{"compound": "Li10AuN3", "space_group": "P-6m2", "method": "r2SCAN meta-GGA", "field gradient Vzz (Au) [×10²¹ V/m²]": 2.16, "field gradient's asymmetry (Au)": 0.00, "quadrupole coupling size (Au) [MHz]": 28.6, "highest NQR line (Au) [MHz]": 14.3}
{"compound": "GaLa3O", "space_group": "C2/m", "method": "r2SCAN+rVV10", "quadrupole coupling size (O) [MHz]": 0.388, "highest NQR line (O) [MHz]": 0.111}
{"compound": "bilayer with PtSe2 on top of BiTeI", "method": "HSE06 with a spin-orbit shift", "calculated lower sheet's gap [eV]": 0.974, "calculated upper sheet's gap [eV]": 1.741}
{"compound": "La0.6Ba0.4O1.3/4H-SiC heterojunction", "method": "r2SCAN with hybrid band edges", "remark": "a learned potential made the glass; this method failed a lab check: barrier for electrons", "electron barrier [eV]": -0.242}